Within r2SCAN-D4//ωB97X-D3(BJ), the gas-phase reaction of W(CO)₅ with HF giving the oxidative-addition product WHF(CO)₅ (remark: the same calculation in ωB97M-V missed its lab check on transition metals' reaction enthalpies; the path may end in a higher isomer of the product) is found to have a molar reaction enthalpy ΔrH at T = 298 K of -58.0 kJ/mol. the gas-phase reaction Al(C₂H₅)Cl₂ + HCl → AlCl₃ + C₂H₆ was studied in ωB97M-V//ωB97X-D3(BJ), where its molar reaction enthalpy ΔrH at T = 298 K equals -144.3 kJ/mol, its Gibbs free energy of the products relative to the reactants at 100 °C and 1 bar equals -140.0 kJ/mol, its Gibbs free energy of the products relative to the reactants at 200 °C and 1 bar equals -139.1 kJ/mol, its Gibbs free energy of the products relative to the reactants at 300 °C and 1 bar equals -138.1 kJ/mol and its Gibbs free energy of the products relative to the reactants at 400 °C and 1 bar equals -137.0 kJ/mol. the gas-phase reaction Ti(CH₃)Cl₃ + N₂H₄ → Ti(NH₂NH)Cl₃ + CH₄ was studied in ωB97M-V//ωB97X-D3(BJ) (remark: this method missed its lab check on transition metals' reaction enthalpies), where its molar reaction enthalpy ΔrH at T = 298 K equals -151.7 kJ/mol, its Gibbs free energy of the products relative to the reactants at 100 °C and 1 bar equals -141.7 kJ/mol, its Gibbs free energy of the products relative to the reactants at 200 °C and 1 bar equals -138.9 kJ/mol, its Gibbs free energy of the products relative to the reactants at 300 °C and 1 bar equals -136.1 kJ/mol and its Gibbs free energy of the products relative to the reactants at 400 °C and 1 bar equals -133.2 kJ/mol. the gas-phase protolysis HfI4 + CH3CH(CH3)OH → Hf(CH3CH(CH3)O)I3 + HI was studied in PBE0-D3(BJ)//ωB97X-D3(BJ) (remark: the same calculation in ωB97M-V missed its lab check on transition metals' reaction enthalpies), where its molar reaction enthalpy ΔrH at T = 298 K equals -23.9 kJ/mol. Within r2SCAN-D4//ωB97X-D3(BJ), the ligand redistribution SiF₃CH₂CH₃(g) + Zn(C₂H₅)₂(g) → SiF₂(CH₂CH₃)₂(g) + Zn(C₂H₅)F(g) (remark: not checked against measurements) is found to have a molar reaction enthalpy ΔrH at T = 298 K of 32.6 kJ/mol. Within PW6B95-D3(BJ)//ωB97X-D3(BJ), the ligand redistribution Hf(CH₃)₃Cl(g) + Al(CH₃)₃(g) → Hf(CH₃)₄(g) + Al(CH₃)₂Cl(g) (remark: not checked against measurements) is found to have a molar reaction enthalpy ΔrH at T = 298 K of 42.7 kJ/mol. the gas-phase ligand exchange NiCp(NO) + AlH3 → NiH(NO) + AlH2Cp was studied in ωB97M-V//ωB97X-D3(BJ) (remark: not checked against measurements; spin-contaminated), where its molar reaction enthalpy ΔrH at T = 298 K equals 118.0 kJ/mol, its Gibbs free energy of the products relative to the reactants at 100 °C and 1 bar equals 98.1 kJ/mol, its Gibbs free energy of the products relative to the reactants at 200 °C and 1 bar equals 92.5 kJ/mol, its Gibbs free energy of the products relative to the reactants at 300 °C and 1 bar equals 86.8 kJ/mol and its Gibbs free energy of the products relative to the reactants at 400 °C and 1 bar equals 81.0 kJ/mol. the protonolysis reaction HfCl₄ + (CH₃)₃CNH₂ → Hf((CH₃)₃CNH)Cl₃ + HCl in the gas phase was studied in PW6B95-D3(BJ)//ωB97X-D3(BJ) (remark: the same calculation in ωB97M-V missed its lab check on transition metals' reaction enthalpies), where its molar reaction enthalpy ΔrH at T = 298 K equals 62.4 kJ/mol. Within ωB97M-V//ωB97X-D3(BJ), the ligand redistribution WH₃Br₂(g) + SiH₄(g) → WH₄Br(g) + SiH₃Br(g) (remark: not checked against measurements; strong spin-orbit coupling is left out) is found to have a molar reaction enthalpy ΔrH at T = 298 K of 70.8 kJ/mol, a Gibbs free energy of the products relative to the reactants at 100 °C and 1 bar of 63.2 kJ/mol, a Gibbs free energy of the products relative to the reactants at 200 °C and 1 bar of 60.7 kJ/mol, a Gibbs free energy of the products relative to the reactants at 300 °C and 1 bar of 58.1 kJ/mol and a Gibbs free energy of the products relative to the reactants at 400 °C and 1 bar of 55.4 kJ/mol. Within r2SCAN-D4//ωB97X-D3(BJ), the gas-phase protolysis NbCl3I2 + HI → NbCl2I3 + HCl (remark: the same calculation in ωB97M-V missed its lab check on transition metals' reaction enthalpies) is found to have a molar reaction enthalpy ΔrH at T = 298 K of 8.5 kJ/mol. Within PW6B95-D3(BJ)//ωB97X-D3(BJ), the gas-phase oxygen transfer Rh(hfac)(CO) + N2O → RhO(hfac)(CO) + N2 (hfac: hexafluoroacetylacetonate) (remark: the same calculation in ωB97M-V missed its lab check on transition metals' reaction enthalpies) is found to have a molar reaction enthalpy ΔrH at T = 298 K of -125.5 kJ/mol. Within r2SCAN-D4//ωB97X-D3(BJ), the gas-phase reaction WF₃I₃ + HI → WF₂I₄ + HF (remark: the same calculation in ωB97M-V missed its lab check on transition metals' reaction enthalpies) is found to have a molar reaction enthalpy ΔrH at T = 298 K of 46.6 kJ/mol. Within ωB97M-V//ωB97X-D3(BJ), the gas-phase reaction of RhCl(CO) with HBr giving the oxidative-addition product RhHBrCl(CO) (remark: this method missed its lab check on transition metals' reaction enthalpies) is found to have a molar reaction enthalpy ΔrH at T = 298 K of -98.0 kJ/mol, a Gibbs free energy of the products relative to the reactants at 100 °C and 1 bar of -48.9 kJ/mol, a Gibbs free energy of the products relative to the reactants at 200 °C and 1 bar of -35.7 kJ/mol, a Gibbs free energy of the products relative to the reactants at 300 °C and 1 bar of -22.5 kJ/mol and a Gibbs free energy of the products relative to the reactants at 400 °C and 1 bar of -9.4 kJ/mol. the gas-phase reaction of Rh(CH₂CHCH₂)(CO) with HF giving the oxidative-addition product RhH(CH₂CHCH₂)F(CO) was studied in r2SCAN-D4//ωB97X-D3(BJ) (remark: the same calculation in ωB97M-V missed its lab check on transition metals' reaction enthalpies), where its molar reaction enthalpy ΔrH at T = 298 K equals -42.6 kJ/mol. Within r2SCAN-D4//ωB97X-D3(BJ), the gas-phase protonolysis V(N(CH₃)₂)4 + N₂H₄ → V(N(CH₃)₂)3(NH₂NH) + HN(CH₃)₂ (remark: the same calculation in ωB97M-V missed its lab check on transition metals' reaction enthalpies) is found to have a molar reaction enthalpy ΔrH at T = 298 K of 0.7 kJ/mol. the gas-phase reaction Ta(CH₃)₃Cl₂ + N₂H₄ → Ta(NH₂NH)(CH₃)₂Cl₂ + CH₄ was studied in PW6B95-D3(BJ)//ωB97X-D3(BJ) (remark: the same calculation in ωB97M-V missed its lab check on transition metals' reaction enthalpies), where its molar reaction enthalpy ΔrH at T = 298 K equals -161.9 kJ/mol.